DFT results

MS2 run on ditungsten carbide [P-31m, #162], W_{i}^{0}, 27-atom cell finished: density of states within about 0.4 eV of the Fermi energy = 0.454 states/eV per atom
PBE0@PBE run on rhombohedral molybdenum disulphide, sheet, 2 layers finished: calculated E_gap = 2.43 eV